β-Ga2O3, H_i-Mg_Ga complex, charge +1, spin 1/2, on the Ga site with 6 O at a mean 2.00 Å, about C1 symmetry, nucleus: O with 3 Ga at 1.85 to 1.93 Å, 2.77 Å from the atom with the most spin by PBEsol on HSE06 geometries → isotropic hyperfine interaction with the oxygen-17 nucleus -3.27 MHz, ¹⁷O axial hyperfine parameter b with A∥ = a + 2b -9.77 MHz, ¹⁷O quadrupole coupling constant 5.83 MHz, Voronoi spin population of the atom 0.060 electrons
oxidation of the Ge–H bond in the SiGe cluster model GeH(SiH3)(OH)–H by H2O2 in aqueous solution, concerted oxidation with 3 additional explicit waters, etchant concentration 1 mol L⁻¹ by ωB97M-V/SMD//B3LYP-D4 (remark: this method missed its lab check) → ΔG of the reactant complex vs. separated reactants (25 °C) 23.9 kJ/mol, Gibbs free energy of the product complex relative to the separated reactants at 25 °C -361.5 kJ/mol